formula  symmetry  theory  remark  ΔE_mix vs. Cm SnSi2 and Cm CSi2 [meV per atom]
SnC3Si8  Cm  DFT (PBE)  doubtful: it includes the strain energy of another functional's geometry  -36.77